{"compound": "cubic BaSnO3(100) grown on P-AuBr(001), coincidence cell 2", "method": "r2SCAN+rVV10", "work of separation [J/m²]": 0.302, "shortest distance across [Å]": 3.02, "interface dipole [eV]": -0.598}
{"compound": "1:2 ordered perovskite Ba3MgNb2O9(0001) grown on cubic ZnGa2O4(111)", "method": "r2SCAN+rVV10", "work of separation [J/m²]": 2.96, "shortest distance across [Å]": 1.93, "interface dipole [eV]": -1.64}
{"compound": "Fm-3m SrF2(111) on C2/m As2Te3(001)", "method": "r2SCAN+rVV10", "work of separation [J/m²]": 0.264, "shortest distance across [Å]": 2.93, "interface dipole [eV]": -0.158}
{"compound": "β-PbF2(110) grown on cubic PbSe(110)", "method": "r2SCAN+rVV10", "work of separation [J/m²]": 0.600, "shortest distance across [Å]": 2.63, "interface dipole [eV]": -0.511}
{"compound": "hexagonal Ti(10-10) grown on tetragonal Ba3In2O6(001)", "method": "r2SCAN+rVV10", "remark": "this method failed a lab check: work of separation", "work of separation [J/m²]": 2.91}
{"compound": "Fm-3m Au(111) on Fm-3m RbBr(100)", "method": "r2SCAN+rVV10", "remark": "this method failed a lab check: work of separation", "work of separation [J/m²]": 0.415}
{"compound": "trigonal La2O3(0001) grown on grossite CaAl4O7(100)", "method": "r2SCAN+rVV10", "work of separation [J/m²]": 1.44, "shortest distance across [Å]": 1.78, "interface dipole [eV]": 0.158}
{"compound": "orthorhombic NiSi(111) grown on orthorhombic PtSi(100), coincidence cell 2", "method": "r2SCAN+rVV10", "work of separation [J/m²]": 3.05, "shortest distance across [Å]": 2.21, "contact potential [eV]": -0.708}